With DFT-r2SCAN, we obtain for a B-niobium(V) oxide(111) slab (O termination above O and O, from the bulk band edges) an electron affinity of 4.49 eV. Experiment gives Nb2O5 (phase not stated) an electron affinity of 4.25 eV.
Calculations on Se on Te's site in Cu2CdSiTe2Se2 in Fmm2 (in the growth that favours it most) with r2SCAN+rVV10 with HSE06 band edges yield a formation energy with Fermi level at valence band top (charge 0) of -0.05 eV.
Calculations on a Cr_i center in tetragonal PTO (in the growth that favours it most) with r2SCAN with HSE06 band edges (remark: further charges may be stable) yield a formation energy with Fermi level at valence band top (charge +6) of -2.53 eV, a formation energy with Fermi level at valence band top (charge +4) of -2.29 eV, a formation energy with Fermi level at valence band top (charge +3) of -2.04 eV, a formation energy with Fermi level at valence band top (charge +2) of -1.19 eV and a formation energy with Fermi level at valence band top (charge +1) of 1.71 eV.
Calculations on VI2 in P-3m1 with r2SCAN+U+rVV10 yield an exfoliation energy of 13.4 meV/Å², an exfoliation energy of 64 meV/atom and a layer ionisation energy of 5.87 eV.
Calculations on a niobium iron antimonide half-Heusler(111) slab (Sb termination above Fe) with DFT-r2SCAN yield a work function of 4.75 eV.
Calculations on the (100) surface of ZrB12 in Fm-3m (ending in 4 B over 4 B and, on the other side, ending in ZrB4 over 4 B) with DFT-r2SCAN yield a mean surface energy of 2.63 J/m² and a mean tensile surface stress averaged over directions of 2.1 N/m.
Calculations on a triclinic C6H18MnN4Se3Sn(001) slab in P-1, triclinic (H termination above 2 H) with r2SCAN+rVV10 yield a surface energy of 0.11 J/m2.
With DFT-HSE06, we obtain for the (H_i–Hf_In) defect complex in cubic indium(III) oxide a net spin moment (charge +2) of 0 μB.
With r2SCAN+rVV10, we obtain for CuAu-ordered InAlAs2 in P-4m2 a volume of 25.2 Å³/atom.
Calculations on a minrecordite CaZnC2O6(01-12) slab (a half-occupied layer of O termination above C, O, a half-occupied layer of O and CaZn) with DFT-r2SCAN yield an outer atoms move out from slab middle (O) of -1.70 Å.
Calculations on alpha-mercury sulfide with r2SCAN+rVV10 with HSE06 band edges yield a p type limit above valence band of 0.09 eV and a n type limit below conduction band of 0.17 eV.
Calculations on La on Sr's site in KSrCoH6 in F-43m (in equilibrium with the phases into which the crystal would decompose) with r2SCAN with HSE06 band edges (remark: further charges may be stable) yield a formation energy with Fermi level in mid gap of -0.88 eV.